Calculated properties

We ran ωB97X-D3(BJ) on an intermediate of the gas-phase ligand exchange Hf(N(CH3)2)4 + SiH2Cl2 → Hf(N(CH3)2)3Cl + SiH2ClN(CH3)2 (singlet, with both the reactant and the product bonds) and found that its Si-N distance (bond that the reaction forms) is 1.95 Å and its Si-N Mayer bond order (bond that the reaction forms) is 0.66.

We ran PBEsol on HSE06 geometries on the Si-O pair (SiAl–ON) in AlN (q = +1, S = 1/2, approximate Cs symmetry) (remark: this charge is never the stable one) and found that its net spin on all the Al atoms is 0.12 electrons, its net spin on all the N atoms is 0.27 electrons, its net spin on all the O atoms is 0.16 electrons and its net spin on all the Si atoms is 0.46 electrons.

When the intermediate in the aqueous cleavage of the Si-C bond of SiF3-CH2Cl (a cluster model of a low-k film, as made or after a plasma) by HF (3 further explicit waters, etchant at 1 mol/L, associative path; at this point: adduct) is calculated with ωB97M-V/SMD//B3LYP-D4, the Si-C Wiberg bond order (bond to the leaving group) is 0.69, the intrinsic atomic orbital charge on the central Si is 1.90 e, the intrinsic atomic orbital charge on the leaving C is -0.68 e and the Si-O Wiberg bond order (new bond) is 0.32.

When a Ga atom (with a share of the trapped electrons; neighbours O at 1.95, 2.01, 2.03 and 2.07 Å; nearest metal Ga at 2.54 Å; 1.68 Å from the defect) at an O vacancy (charge 0; the missing O was bonded to 2 Ga; nearest metals Ga at 1.7 Å, Ga at 1.7 Å, Zn at 2.7 Å, Ga at 2.9 Å and Zn at 3.1 Å) in amorphous multicomponent oxide with In, Ga and Zn cations in a mole ratio of 1:4:1 is calculated with DFT (r2SCAN) (remark: not checked against measurements; a learned potential made the glass; with the core hole its sign may differ), the initial-state Ga 1s binding-energy shift (relative to its element's mean in the defect-free film) is 0.24 eV and the initial-state Ga 1s binding-energy shift (relative to the same atom without the defect) is 0.28 eV.

When nitrogen-deficient layered hexagonal AlN (no buckling allowed) with Ca at a cation fraction of 12.5% compensated by vacancies at 4.17% of the nitrogen positions (relaxed lattice parameters and positions (zero stress), one Al42Ca6N46 SQS, no configurational averaging) is calculated with r2SCAN+rVV10 (remark: the same calculation in HSE06 missed its lab check), the theoretical band gap (counting any defect levels) is 0.65 eV.

We ran HSE06 (relaxed in HSE06) on interstitial H in amorphous In-Zn oxide (In:Zn = 1:5) (remark: a learned potential made the glass; not checked against measurements; the RPA puts such levels lower in energy; some of its traps are shallow in r2SCAN, and may ionise in a larger cell) and found that its standard deviation over sites of the transition level (+1/-1) is 0.19 eV and its standard deviation over sites of the transition level (+1/-1, after any downhill hop at each charge) is 0.23 eV.

We ran optB88-vdW on rev-vdW-DF2 geometries on an ordered monolayer of the thiol C12H26S (R-SH → RS* + ½ H2, R = dodecyl) on pristine (10-10) facet of Ru (3.49 molecules/nm², 2 per cell) (remark: not checked against measurements) and found that its reaction energy per molecule (from the uncoated surface and the gas, negative if favourable) is -3.60 eV.

When Ge at the coincidence interface of Cu(111) with N-terminated WC-type TaN(0001) (one solute atom per 0.66 nm², matched at 4:3 surface cells, rotated by 30°, TaN strained by -0.6% and -0.6%) is calculated with RPBE (remark: not checked against measurements; an idealized interface, with no sites tried inside the TaN), the segregation energy from a substitutional site in bulk Cu (negative if bound) (most stable site) is -0.06 eV.

When SiH2I2* → SiHI2* + H* on the Si-terminated NbSi2(10-12) surface with 7.8 CH3O/nm² preadsorbed (cell cross-section 1.53 nm^2) is calculated with RPBE//rev-vdW-DF2 (remark: the surface itself rearranges; includes a transfer of charge that depends on the cell, and is probably overstated; the barrier may be too high, as the path starts above the reactants' lowest state; the layer rearranges into a higher form than its reference, and a lower one may exist; the barrier may be too low, as DFT didn't follow the whole path), the reverse activation barrier from the separately adsorbed products is 1.56 eV.

When Mg solute at the Σ5(310)[001] STGB in bcc W (solute coverage of one atom per 0.79 nm²) is calculated with DFT (r2SCAN) (remark: this method missed its lab check), the segregation energy from a substitutional site in bulk W (negative if bound) (most stable site) is -0.29 eV.

When rutile TiO2 with 2 Y for Ti and 1 O vacancy in 8 formula units (lowest arrangement found, (110) film clamped to the lattice of IrO2, space group P1, the ideal rutile cell's axes a ≤ b) is calculated with DFT (LDA) (remark: not checked against measurements; the rutile cell may be better seen as another phase, as it has trigonal-prismatic sites; the rutile cell is partly reconstructed; for one orientation of the dopants), the volume per formula unit is 32.47 Å³ and the largest deviation of a cell angle from 90° is 9.0 degrees.

We ran r2SCAN ΔSCF on r2SCAN+rVV10 geometries on a Ta atom (in C8H24N4Ta; bonded to 4 N, and to Ge of the surface) of reacted Ta(NMe2)5 (split into C8H24N4Ta (on Ge) and C2H6N (on Ge)) on bare Ge(100) p(2×2) surface with tilted dimers (at a coverage of 0.78/nm²) (remark: its lab check passed, but had no case like this; its calibration, in a metal, may not carry over; other products may be lower; less sure, as electrons probably drifted into a level that the hole pulls down; less sure for a transition metal in a compound) and found that its core-level Ta 4f7/2 binding energy (from the vacuum level of the adsorbate-free surface, calibrated to one measured line) is 29.40 eV.

We ran HSE06 on r2SCAN geometries on an extra Ti atom in amorphous HfAl2O5 (mean over cells' lowest sites) (remark: not checked against measurements; a learned potential made the glass; an electronic state is unsure) and found that its transition level above valence band (+3/0) is 4.59 eV.

We ran DFT (r2SCAN) on the nearest metal to an H on metal at an O vacancy holding one H (charge -1; with two electrons trapped on metals) in amorphous multicomponent oxide with In, Ga and Zn cations in a mole ratio of 3:1:1 (remark: such values missed their lab check, which had only other elements; a learned potential made the glass; most sites may ionize in a larger cell; some sites include a lasting rearrangement of the glass; most sites are probably less stable than at charge +1) and found that its size of the quadrupole coupling C_Q of ¹¹⁵In (mean over 11 sites where that is In) is 285 MHz, its size of the quadrupole coupling C_Q of ¹¹⁵In (lowest of 11 sites where that is In) is 154 MHz, its size of the quadrupole coupling C_Q of ¹¹⁵In (highest of 11 sites where that is In) is 439 MHz, its scatter (1σ) of the size of the quadrupole coupling C_Q of ¹¹⁵In (over 11 sites where that is In) is 76 MHz, its size of the quadrupole coupling C_Q of ¹¹⁵In (mean over the 4 sites where it's bonded to 4 O and 1 H) is 339 MHz and its size of the quadrupole coupling C_Q of ¹¹⁵In (mean over the 6 sites where it's bonded to 5 O and 1 H) is 250 MHz.

When Zn-Mo co-doped m-ZrO2 (P21/c), 3.12 cat% Zn and 3.12 cat% Mo (relaxed lattice parameters and positions (zero stress), one Zr30ZnMoO64 SQS, no configurational averaging) is calculated with DFT (r2SCAN) (remark: not checked against measurements), the energy relative to the polar Pca21 phase is -45.7 meV per formula unit.

We ran hybrid DFT (HSE06) on the F-decorated V_O near the interface of SiO2 on Si0.75Ge0.25(001) strained to match Si (z = 0.4 Å into amorphous SiO2, with z = 0 at interface 1) (remark: one site in one model; not checked against measurements) and found that its binding energy (positive if bound) relative to interstitial F 5.3 Å into the amorphous SiO2 (Fermi level at the VBM of Si0.75Ge0.25) is 1.83 eV and its binding energy (positive if bound) relative to interstitial F 5.3 Å into the amorphous SiO2 (Fermi level at mid-gap of Si0.75Ge0.25) is 0.92 eV.

We ran DFT (r2SCAN) on Ir diffusion via vacancies in cubic NiSi2 (Fm-3m) (from substitutional Ir on the Si sublattice plus an Si vacancy, the most stable pair having Ir on an Ni site) (remark: not checked against measurements; an upper bound; activation energies built on it missed their lab check) and found that its migration barrier (in all three dimensions) is 1.55 eV and its top of the highest hop in which the guest moves (above the lowest guest-vacancy pair) is 1.07 eV.

We ran LAK on r2SCAN geometries on an O atom (bonded to 2 Ga and 1 Zn; 3.38 Å from the defect) at interstitial H (charge -1; as H on metal; nearest metals Zn at 1.6 Å, Zn at 1.8 Å, Ga at 2.9 Å, Zn at 3.2 Å and Zn at 3.3 Å) in amorphous Ga-Zn oxide (Ga:Zn = 1:1) (remark: such values missed their lab check; a learned potential made the glass; usually not the lowest form at this charge) and found that its quadrupole coupling C_Q of ¹⁷O is 5.35 MHz.

We ran r2SCAN-D4//ωB97X-D3(BJ) on the gas-phase dissociation TeCl(OSiMe3) → TeCl + OSiMe3 (remark: not checked against measurements) and found that its bond dissociation energy at 0 K is 2.68 eV.

When rock salt Zn0.67Mg0.33O with In on 8.33% of the cation sites and compensating vacancies on 4.17% of the cation sites (stress-free, one quasi-random Zn26Mg16In4O48 cell) is calculated with HSE06 on r2SCAN+rVV10 geometries (remark: not checked against measurements), the highest filled level relative to the wurtzite phase's (aligned at the anions) is 0.21 eV and the lowest empty level relative to the wurtzite phase's (aligned at the anions) is 0.61 eV.

When 4H-SiC (P63mc) with Be on 2.78% of the C sites (1.3×10²¹ cm⁻³) (periodic array of neutral dopants, site beside 4 Si (quasi-cubic), at the undoped r2SCAN lattice, site symmetry 3m, no spin-orbit coupling) is calculated with LAK on r2SCAN geometries (remark: not checked against measurements; another form is close in energy, and other methods may prefer it), the magnetic moment per dopant is 2 μB, the magnetic moment on Be is 0.42 μB and the magnetic moment on Be's neighbors is 0.41 μB.

We ran r2SCAN+rVV10 on a shorted capacitor of tetragonal (P4mm) KNbO3 (001) between Rh-ended RhAl(001) electrodes (16 cation planes thick, ending in NbO2 below and KO above, CsCl-type RhAl strained to fit the film, abrupt single-domain model, polarized toward the top interface, reached by spontaneous reversal from the opposite polarity, planes counted from the interface that the polarization points away from) (remark: not checked against measurements; the electrode is strained by up to 5.6%) and found that its density of states at the Fermi level in cation plane 7 is 0.0018 per eV per cation, its density of states at the Fermi level in cation plane 8 is 4.6e-05 per eV per cation, its density of states at the Fermi level in cation plane 9 is 0.0035 per eV per cation, its density of states at the Fermi level in cation plane 10 is 8.9e-05 per eV per cation, its density of states at the Fermi level in cation plane 11 is 0.0071 per eV per cation and its density of states at the Fermi level in cation plane 12 is 0.00020 per eV per cation.

We ran ωB97M-V/SMD//B3LYP-D4 on the H3PO4-promoted aqueous-phase hydrolysis of the Ge-Si linkage in the GeH(SiH3)2-SiH3 cluster representing SiGe (extra explicit H2O: 3, etchant: 1 mol/L, pathway: direct, no adduct) (remark: this method missed its lab check) and found that its electronic energy of the reactant complex relative to the separated reactants is -27.9 kJ/mol, its electronic energy of the transition state relative to the separated reactants (Ge-O forms, Ge-Si breaks and 2 H transfers) is 160.8 kJ/mol and its electronic energy of the product complex relative to the separated reactants is -9.5 kJ/mol.

When W_Ga with added H near the a-SiO2/a-InGaZnO4 interface (z = 0.3 Å into amorphous InGaZnO4, with z = 0 at interface 1) is calculated with DFT (r2SCAN) (remark: one site in one model; the passivant doesn't stay bonded at the defect; an unsure charge correction; its depth differs with its charge; not checked against measurements), the passivation reaction energy (negative if exothermic) exchanging atoms with H2 molecules (Fermi level at mid-gap of amorphous InGaZnO4) is -1.56 eV.

When aqueous-phase Mo–O bond scission in the MoO3 cluster model MoO2(OH)-OMoO2OH by CH3COOH (extra explicit waters: 3, etchant: 1 M, path: new group binds to the metal first) is calculated with ωB97M-V/SMD//B3LYP-D4 (remark: this method missed its lab check; the metal has fewer neighbors than in many solids, so may react far more easily than its film; the metal may hold too few waters; ωB97M-V's barriers on metals are below measured ones; forms with a further bridge, which can be much lower, were left out), the gas-phase electronic part of the Gibbs energy barrier at 25 °C is 22.4 kJ/mol, the continuum solvation part of the Gibbs energy barrier at 25 °C is 29.2 kJ/mol, the zero-point part of the Gibbs energy barrier at 25 °C is -9.2 kJ/mol, the thermal enthalpy part of the Gibbs energy barrier at 25 °C is -1.2 kJ/mol and the entropic (-TΔS) part of the Gibbs energy barrier at 25 °C is 0.9 kJ/mol.

We ran DFT (r2SCAN) on an O atom (bonded to 1 Ga and 3 Zn at 1.88 to 2.23 Å) in amorphous multicomponent oxide with In, Ga and Zn cations in a mole ratio of 1:3:2 (pristine, quenched model 6) (remark: such values missed their lab check; a learned potential made the glass) and found that its quadrupole coupling C_Q of ¹⁷O is 3.66 MHz and its field-gradient asymmetry η is 0.40.

We ran r2SCAN + transition-state theory with a kT/h prefactor on a gallium dangling bond back-bonded to three nitrogen atoms near the interface of HfO2 with the (0001) surface of GaN (0.7 Å into the GaN from interface 1, the Ga face, (0001), of GaN against HfO2, total charge 0, reaction: Ga• + NH3 → Ga-NH2 + H) (remark: one path at one site in one model; the released atom ends up bonded, not free; the products have a lower arrangement; the end differs between HSE06 and r2SCAN; not checked against measurements) and found that its log10 of the zero-point-corrected reverse rate per second (at 125 °C) is 8.7 and its log10 of the zero-point-corrected reverse rate per second (at 400 °C) is 10.7.

When the C-Al pair (C_i–Al_C) in cubic C (Fd-3m) (charge -2, spin 1/2, about Cs symmetry, nucleus: C with 4 C at 1.44 to 1.58 Å, 2.22 Å from the atom with the most spin, mean of 2 alike) is calculated with hybrid DFT (HSE06), the principal ¹³C hyperfine value (smallest in size) is 63.1 MHz, the principal ¹³C hyperfine value (middle in size) is 64.2 MHz, the principal ¹³C hyperfine value (largest in size) is 79.6 MHz and the core-polarization part of the isotropic ¹³C hyperfine coupling is -3.70 MHz.

We ran rev-vdW-DF2 on monatomic iodine adsorbed on the Si-terminated (112) facet of tetragonal-phase WSi2 after adsorption of 6.4 bromine atoms per square nanometer (cell cross-section 1.24 nm^2) (remark: this method missed its lab check on clean surfaces; the surface itself rearranges; the layer rearranges into a higher form than its reference, and a lower one may exist; the layer has a lower arrangement that the search missed) and found that its adsorption energy (negative if bound) is -2.06 eV and its change in adsorption energy from the clean surface (positive if weaker) is 0.69 eV.

We ran rev-vdW-DF2 on the TS for inward diffusion of H at Mo(110) (10.7 atoms of H per nm² adsorbed (6 per cell), weakest-bound atom between its most favourable site at most 2.15 Å below the surface and its most favourable site 2.15–4.3 Å below, the others remaining on the surface) and found that its largest displacement of a host atom (in the cell, from all its H atoms together) is 0.14 Å and its strain energy of the host lattice (in the cell, from all its H atoms together) is 0.46 eV.

When La on Zr's site next to a vacancy of O in monoclinic ZrO2 (P21/c) (charge -2, spin 1/2, on the O site with 3 Zr at a mean 2.09 Å, about C1 symmetry, nucleus: Zr with 7 O at 2.06 to 2.26 Å, 3.55 Å from the atom with the most spin) is calculated with PBEsol on HSE06 geometries (remark: hardly checked against measurements for such a metal; the orbital term is left out, and may be large; the isotropic part lacks core polarization), the axial ⁹¹Zr hyperfine coupling b (A∥ = a + 2b) is -0.66 MHz.

We ran harmonic transition-state theory on RPBE//rev-vdW-DF2 on the reaction Hf(N(CH3)2)3(NH2)(Cp)* → Hf(N(CH3)2)2(NH2)(Cp)* + N(CH3)2* on Hf/N-terminated HfN(100) and found that its log10 of the forward rate constant in s⁻¹ (200 °C) is 10.4, its log10 of the forward rate constant in s⁻¹ (300 °C) is 11.0, its log10 of the forward rate constant in s⁻¹ (400 °C) is 11.3 and its log10 of the backward rate constant in s⁻¹ (300 °C, per site at unit coverages) is -1.0.